First-principles data

Crystal & Symmetry & Method & Remark & ΔE_mix vs. P-3m1 Ba3SSe2 and P-3m1 Sr3SSe2 [meV/atom] \\
\hline
Sr3Ba3S2Se4 & Cm & Hartree-Fock & doubtful: it includes the strain energy of another functional's geometry & 23.73 \\